[r2SCAN] diamond cubic Si (space group Fd-3m), interstitial H, net spin 0 μB at charge +1 and 1 μB at charge 0 (remark: one charge is never the lowest (negative U); such values missed their lab check): relaxation energy (charge +1, from the geometry of charge 0) = 0.04 eV, Huang Rhys factor (charge +1, from the geometry of charge 0) = 1.0, effective phonon energy (charge +1, along the +1/0 configuration coordinate) = 36 meV, relaxation energy (charge 0, from the geometry of charge +1) = 0.03 eV, Huang Rhys factor (charge 0, from the geometry of charge +1) = 0.97, effective phonon energy (charge 0, along the +1/0 configuration coordinate) = 34 meV
[r²SCAN-D4//ωB97X-D3(BJ)] gas-phase ion-pair formation e⁻ + Sb(iPr)Cl2 → SbCl2⁻ + iPr⁺ + e⁻ (remark: not checked against measurements; a ground state's spin is unsure): thermochemical threshold energy at 0 K = 7.72 eV
[HSE06] near-interfacial oxygen vacancy in the SiO2/Si(001) system, 5.9 Å into the amorphous SiO2 from interface 1, total charge 0, reaction: Si-Si + HF → Si-F + H-Si (remark: one path at one site in one model; not checked against measurements): forward barrier = 0.80 eV, reverse barrier = 2.69 eV, reaction energy (final less initial state) = -1.89 eV
[ωB97M-V//ωB97X-D3(BJ)] gas-phase dissociative electron attachment e⁻ + Ti(OEt)2 → Ti(OEt)⁻ + OEt (remark: not checked against measurements; a structure keeps a stray imaginary mode): thermochemical threshold energy at 0 K = 4.06 eV
[r2SCAN] amorphous form of In2O3, In atom (bonded to 6 O; 2.86 Å from the defect) at interstitial H (charge -1; as a hydroxyl; nearest metals In at 2.6 Å, In at 2.7 Å, In at 2.7 Å, In at 2.8 Å and In at 2.9 Å) (remark: such values missed their lab check, which had only other elements; a learned potential made the glass; it may ionize in a larger cell; metals trap two of the electrons, and in HSE06 such forms are almost never as stable as charge +1): quadrupole coupling C_Q of ¹¹⁵In = 280 MHz, field-gradient asymmetry η = 0.17
[PBE0-D3(BJ)//ωB97X-D3(BJ)] the gas-phase dissociative ionization e⁻ + InMe(NH2)2 → InMe(NH2) + NH2⁺ + 2 e⁻ (remark: not checked against measurements): thermochemical threshold energy at 0 K = 14.10 eV
[r2SCAN] orthorhombic titanium silicide (TiSi2) (space group Fddd), free-standing 1.98 nm thick (111) film, cell axes a, b, c in order of increasing length, atomic layers: 32, termination: Si on both faces, unrelaxed outermost Si–Si interlayer spacing: 0.28 Å, temperature: 300 K, transport direction: [1-10] (remark: not checked against measurements; partly reconstructed from the ideal cut): ballistic conductance per width = 11.2 G₀/nm, ballistic conductance per cross-sectional area = 0.439 ×10¹⁵ S/m², ratio to the bulk's ballistic conductance per area = 0.706, ratio to the bulk's conductivity (at the same constant relaxation time) = 0.381
[ωB97M-V//ωB97X-D3(BJ)] gas-phase dissociation TiCl3(OPh)⁻ → TiCl2(OPh)⁻ + Cl (remark: not checked against measurements): dissociation energy at 0 K = 4.70 eV
[rev-vdW-DF2] MoSi2 (space group I4/mmm), (110) surface, axes: 3.2 × 3.2 × 7.9 Å (remark: not checked against measurements): work function = 4.4 eV; vs expt.: MoSi2 (I4/mmm): work function = 4.73 eV
[B3LYP-D4/C-PCM with no outer waters] aqueous [ZnI(H2O)5]⁺, octahedral, singlet: highest harmonic wavenumber = 3832 cm-1
[r²SCAN on r²SCAN+rVV10 geometries] amorphous SiO2 network, one CO2 molecule, deepest energy well in a single cell, centered 3.04 Å from the closest atom of the undisturbed matrix, with a closest O–O contact of 3.04 Å (remark: not checked against measurements; a learned potential made the glass): solution energy (from the free gas, negative if bound) = -0.27 eV
[harmonic transition-state theory on RPBE//rev-vdW-DF2] H2O(a) + O(a) → 2 OH(a) step on the CoSi(100) slab with both Co and Si in the terminating layer: log10 of the backward rate constant in s⁻¹ (300 °C, per site at unit coverages) = 7.1
[r²SCAN + Boltzmann transport with a constant mean free path] cubic hafnium boride (HfB12) (space group Fm-3m), r2SCAN-relaxed structure (remark: this method missed its lab check): apparent carrier density from the size of the mean Hall coefficient at 295 K = 2.74 ×10²² cm⁻³, Hall mobility at 295 K per nm of mean free path = 1.75 cm²/(V s)
[r²SCAN+rVV10] adsorbed palladium cluster of 3 atoms on single-layer WSe2, energetically best mounded or standing shape: shortest Pd-Pd distance within the cluster = 2.50 Å, shortest distance to a surface Se atom = 2.44 Å, net Bader charge on the cluster = 0.00 e, net Hirshfeld spin moment on the cluster = 1.6 μB, adhesion energy against the free cluster frozen in this shape (positive if bound) = 2.40 eV
[ωB97M-V//PBE0-D3(BJ)] the gas-phase reaction Si(OtBu)4 + H2O → Si(OH)(OtBu)3 + tBuOH (remark: not checked against measurements): reaction enthalpy at 298 K = 11.8 kJ/mol, Gibbs energy of reaction at 298 K and 1 bar = -5 kJ/mol, Gibbs energy of reaction at 500 K and 1 bar = -18 kJ/mol, Gibbs energy of reaction at 700 K and 1 bar = -32 kJ/mol
[r²SCAN+rVV10 with HSE06 band edges] 2H-WS2 (space group P63/mmc), arsenic at an interstitial site (As_i), dopant-favourable growth limit, μ_As − μ_As(elemental) = 0 eV (remark: a lower state may be missing; not checked against measurements): formation energy with Fermi level at valence band top (charge +3) = 4.21 eV, formation energy with Fermi level at valence band top (charge +2) = 4.10 eV, formation energy with Fermi level at valence band top (charge +1) = 4.43 eV, formation energy with Fermi level at valence band top (charge 0) = 5.13 eV, formation energy with Fermi level at valence band top (charge -1) = 5.57 eV, formation energy with Fermi level at valence band top (charge -2) = 7.96 eV